Simulation summary

[r2SCAN] Sc4AsTe3 (Cmmm): computed energy gap = 0.00 eV